grain boundary diffusion of Mo along the Σ5 (210)[001] symmetric tilt grain boundary in fcc Rh; RPBE (remark: the same calculation in r2SCAN missed its lab check); migration barrier of the pair of substitutional Mo and a vacancy on Rh sites (along [001]): 1.26 eV; migration barrier of the pair of substitutional Mo and a vacancy on Rh sites (along [1-20]): 1.46 eV; migration barrier of the Mo interstitial or interstitialcy (along [001]): 0.90 eV; migration barrier of the Mo interstitial or interstitialcy (along [1-20]): 1.18 eV